Simulation summary

GGA-PBEsol predicts that TaNb2N3 (Imm2) (remark: without LO-TO splitting) has a top zone-centre optical mode of 594 1/cm.
rMS-RPBEl predicts that LiTaRuSn (F-43m) has a computed band gap of 0.75 eV.
HSE gives Hf2ZrAgN (P4/mmm) a cell volume per atom of 17.3 Å³/atom.
LDA gives diindium selenide (P-3m1) (cell parameters taken from In2Te) (remark: doubtful) a Fermi-surface average of v_F of 7.596 10⁵ m/s.
r²SCAN gives BeAg2GeS4 (I-4) a wavenumber of the lowest-lying optical phonon at the Brillouin zone centre (negative if imaginary) of 36.83 1/cm, a mean electronic dielectric constant ε_∞ of 6.451 and a long-wavelength index of refraction (isotropic average) of 2.540.
r²SCAN+rVV10 predicts that Co4PtAl5 (P4/mmm) has an electronic density of states near the Fermi level (within about 0.2 eV) of 0.295 states/eV per atom.
HSE06+D3(BJ) predicts that ScGeTe3 (P-31m) has a wavenumber of the lowest-lying optical phonon at the Brillouin zone centre (negative if imaginary) of 58.00 1/cm.
vdW-DF3-opt2 gives ordered K2Te0.5Se0.5 (P4/mmm) an E_form of -1.10 eV/atom.
HSE predicts that InGa2AlO6 (R-3) (+1.5% biaxial strain in the (0001) plane) has a computed min. direct gap of 4.234 eV.
PBEsol+SOC predicts that CoPdNi2In (P3m1) has a computed band gap of 0.00 eV.
rev-vdW-DF2 predicts that L1₁-ordered PtCu has an electronic density of states near the Fermi level (within about 0.2 eV) of 0.470 states/eV per atom and a Fermi-surface average of v_F of 6.879 10⁵ m/s.
LDA gives MnNi2Zn4 (R-3m) a magnetic moment of 0.51 μB/atom.
HSE predicts that LaAg3AuIn (R3m) (remark: doubtful: the gap is so narrow that the bands may be inverted) has a directionally averaged hole effective mass (harmonic mean) of 0.368 m_0.
GGA-PBEsol gives Ca2ZnSn (P4/mmm) a wavenumber of the lowest-lying optical phonon at the Brillouin zone centre (negative if imaginary) of 34.25 1/cm.
rVV10 gives monobromosilane (Cmc21) (P = 3 GPa) a computed band gap of 4.10 eV.
HSE gives ordered Mg0.25Cd0.75S0.75Se0.25 (P3m1) (P = 1 GPa) a unit-cell edge length a of 4.153 angstrom, a c lattice constant of 13.51 angstrom, a mass per unit volume of 4.417 g/cm^3, a mean nearest-neighbour distance of 2.527 angstrom, a distance from magnesium to the closest atom in its first coordination shell of 2.488 angstrom and a longest Mg–neighbour distance in the first coordination sphere of 2.570 angstrom.